Simulation summary

crystal  case  theory  remark  shortest Ta-Ta bond distance [Å]  max. Ta-Ta bond distance [Å]  smallest r(Ta–C) to the adsorbed species [Å]  longest Ta–C(ads) bond length [Å]
bare Ta(110)  surface Ta atom (bonded to 10 Ta, and to 2 C of the adsorbate; 0.1 Å above the adsorbate-free surface's top heavy atom; one of 3 alike) beside the adsorbed product of the step RuCp2 → Ru(C5H5)* + C5H5*, coverage 0.81 per nm²  r²SCAN+rVV10  the product may have lower forms  2.79  3.42  2.35  2.43